Computed values

Within revTPSS, TaWSe2Te2 (P-6m2) (-1% strain applied along the [1-100] axis) is found to have a density of states within about 0.2 eV of the Fermi level of 0.564 states/eV per atom.
CuAsPCl (P3m1) (lattice parameters set to CuSbPCl values) was studied in DFT-LDA, where its computed band gap equals 0.23 eV.
the Co-Cu-Al compound CoCuAl5 (Cm) ((010) plane strained biaxially by -1%) was studied in GGA-PBEsol, where its longest distance from Al to its first shell of neighbours equals 2.969 Å and its strain normal to the (010) plane equals 1.212 %.
vanadium niobium oxide (VNbO4) (Pc) was studied in GGA-PBE, where its density of states within about 0.4 eV of the Fermi level equals 0.383 states/eV per atom, its spin polarisation near the Fermi level equals 75.58 % and its largest spin moment on one atom equals 1.593 μB.
Within PET-OMAD-S (machine-learned potential), HfNb3N4 (P-6m2) (remark: without LO-TO splitting) is found to have a top optical phonon of 638 cm-1.
indium gallium aluminum sulfide (InGa2AlS6) (R3) was studied in HSE06@PBE, where its computed smallest direct gap equals 2.115 eV.
In2GaPSb2 (Imm2) (under +1.8% shear between [100] and [001]) was studied in GGA-PBE, where its mean distance to the nearest neighbour equals 2.595 Å, its shortest distance from In to its first shell of neighbours equals 2.585 Å and its longest distance from In to its first shell of neighbours equals 2.867 Å.
Hf2SiNb2N5 (Immm) was studied in GGA-PBE, where its energy of formation equals -1.04 eV/atom.